Calculated properties

We ran HSE on a neutral Sc vacancy (V_{Sc}) (site 2 of 5) in ordered Sc0.875Al0.125N [P2/m, No. 10] (32 atoms per supercell) (remark: doubtful: the moment doesn't fit the electron count, so bands are partly filled on this k-mesh) and found that its calculated largest energy gap near the Fermi level is 0.887 eV, its calculated E_gap (HOMO-LUMO) is 0.000 eV, its total magnetic moment per cell is 2.497 μB and its maximum atom-resolved spin moment is 0.283 μB. When CeP2Rh2Y [Pc, No. 7] is calculated with PET-OMat-S (machine-learned potential), the bulk elastic modulus is 131 GPa. When Pt6Cu5Al [Cmmm] is calculated with EAM (force field) (remark: doubtful: it relaxed to a cell whose proportions differ from the given one's by over 8%), the bulk elastic modulus is 192 GPa. When Au2BaCa3Cl2O4 [Pm, No. 6] is calculated with HSE, the average distance d_avg from Ba to the 3 nearest atoms is 2.491 Å and the average distance d_avg from Ca to the 3 nearest atoms is 2.280 Å. When the (100) surface of MgCdZn4O6 [C2/m] (19.5 Å film) is calculated with HSE (remark: doubtful: the run may have ended in a false, metastable or unconverged electronic or spin state), the CBM depth below vacuum is 3.86 eV. When Ga8Te3Se5 [Cm] is calculated with r²SCAN+D3(BJ), the a is 16.56 Å, the b-axis lattice constant is 3.885 Å, the c is 13.41 Å, the ρ is 5.183 g/cm³, the average nearest-neighbour interatomic distance is 2.480 Å and the β (conventional cell) is 97.55 deg. When a (100)-oriented film of CaCuRuSi2 (~8 Å thick, outermost Ca replaced by Mg) is calculated with DFT-LDA, the calculated VBM–CBM gap is 0.00 eV. We ran GGA-PBEsol on Sc6As2SeS [Pm] and found that its heat of formation is -1.32 eV per atom. When a neutral H interstitial defect (H_{i}) in C3Si2Zr [Pmm2, No. 25] (vs. pure elements, 24 atoms/cell) is calculated with HSE (remark: doubtful: it includes the strain energy of another functional's geometry), the formation enthalpy is 0.68 eV. We ran SOGGA on C3Ge7Si4 [Cm, No. 8] and found that its density of states within about 0.4 eV of the Fermi energy is 0.116 states/eV per atom. We ran GGA-PBEsol on substitutional Sb (Sb_{V}) in V [Im-3m, No. 229] (1/32 substitution) and found that its ΔE_sub is -0.71 eV. We ran r²SCAN on CGe3(11-20) surface [R-3m, No. 166] (5.4-Å-thick slab) and found that its surface energy γ is 0.62 J/m². When BaIrO6Pt [P312, No. 149] is calculated with GGA-PBEsol, the magnetic moment is 0.16 μB per atom. When Ge2Pd6S(10-10) surface [P-62m, No. 189] (17.9-Å-thick slab) is calculated with r²SCAN, the work function φ is 4.68 eV. We ran DFT-LDA on AlGa4La(1 1 0) surface [Cmcm, No. 63] (12.9-Å-thick slab) and found that its work function φ is 3.51 eV. We ran GGA-PBEsol on ScNiPt3Au [R3m] (remark: doubtful: the cell and its end members may not have kept one structure) and found that its mixing energy relative to ScNi4Au and ScPt4Au in the F-43m structure is -55.18 meV atom⁻¹.